Simulation summary

formula & symmetry & method & result \\
\hline
monoclinic Co2Zr2TaN5 & C2/m, #12 & r2SCAN & maximum magnetic moment on an individual atom 1.89 μ_B; μ_0M 0.00 T; FM stabilisation energy against the most favourable competing order -55 meV per magnetic atom \\
triclinic Y2CoTi2N5 & P-1, #2 & r2SCAN & maximum magnetic moment on an individual atom 2.01 μ_B; μ_0M 0.00 T; magnitude of the spin polarisation P at the Fermi energy 0.00 %; FM stabilisation energy against the most favourable competing order -11 meV per magnetic atom \\
orthorhombic Ir2OsO6 & Pbcn, #60 & r2SCAN & maximum magnetic moment on an individual atom 0.83 μ_B; μ_0M 0.00 T; magnitude of the spin polarisation P at the Fermi energy 0.00 %; FM stabilisation energy against the most favourable competing order -39 meV per magnetic atom \\
Fe2ZnAl & I4/mmm & r2SCAN & maximum magnetic moment on an individual atom 2.70 μ_B; μ_0M 0.00 T; magnitude of the spin polarisation P at the Fermi energy 0.00 %; FM stabilisation energy against the most favourable competing order -52.2 meV per magnetic atom \\